WMn$_{2}$ (Fd-3m); DFT (PBEsol); compression modulus 328 GPa